| formula | space group | theory | remark | highest-frequency Γ mode without LO–TO splitting [cm-1] |
|---|---|---|---|---|
| Co3CuAl4 | P4/mmm | PBEsol | without LO-TO splitting | 406 |
| BaZrIr | P4/nmm | PBEsol | without LO-TO splitting | 211 |
| Ga2AlPAs2 | Imm2 | PET-OMat-S (machine-learned potential) | without LO-TO splitting | 400 |
| Ti4InSnC2 | P-6m2 | PET-MAD-S 1.6 (machine-learned potential) | without LO-TO splitting | 592 |